HSE06 predicts that a zinc-blende cadmium oxide(110) slab (9.1 Å slab) has an ionization energy of 6.56 eV.
PBE gives ordered Mg$_{0.5}$Zn$_{0.5}$SiO$_{3}$ (R3) an incompressibility of 184 GPa.
r2SCAN+D3(BJ)-ATM gives a neutral vacant aluminum site in 2H-aluminum phosphide (calculated in a cell of 48 atoms) (remark: doubtful) a total magnetic moment per cell of 3 Bohr magnetons.
MS2 predicts that a neutral vacant aluminum site (4-fold site) in Al2 C1 Te1 (R3m) (calculated in a cell of 28 atoms) (remark: doubtful: the moment doesn't fit the electron count, so bands are partly filled on this k-mesh) has a total magnetic moment per cell of 1.2 Bohr magnetons and a maximum spin magnetic moment on a single atom of 0.207 Bohr magnetons.